According to AM05, WNi2Co (Ama2) (remark: doubtful: it includes the strain energy of another functional's geometry) has a heat of formation of -0.1 eV atom⁻¹. According to HISS, the (11-20) surface of corundum-type In2O3 (R-3c) (8.3 Å film) has an E_vac − E_VBM of 8.2 eV. In experiments on In2O3 (Ia-3), the ionisation energy is 8.15 eV. At the r2SCAN meta-GGA level, CdHg₂ZnS₄ (I4̄2m) shows a calculated widest gap in the density of states around E_F of 0.764 eV and a calculated HOMO-LUMO gap of 0.764 eV. According to PET-MAD-S 1.6 (machine-learned potential), Sr₂ZnNAs (P2₁/m) has a B_0 of 54 GPa. At the SCAN level, Se on the B site in Pt₃B (P6₃22) (1 in every 6 substituted) (remark: doubtful: it includes the strain energy of another functional's geometry) shows a ΔE_sub of 1.7 eV. At the r2SCAN meta-GGA level, Fe on the Ni site in double perovskite La₂NiRuO₆ (1 in every 4 substituted) shows a total spin moment m_s of the cell of 18 Bohr magnetons and a maximum site-projected spin moment of 3.870 Bohr magnetons. At the r2SCAN+SOC level, Au₅In₅Sn₂Bi₃ (R3m) shows a heat of formation of -0.1 eV atom⁻¹. At the r2SCAN+rVV10 level, Nb3Mo13 (Amm2) shows a near-Fermi-level density of states (DOS, window half-width ≈ 0.4 eV) of 0.513 states/eV per atom.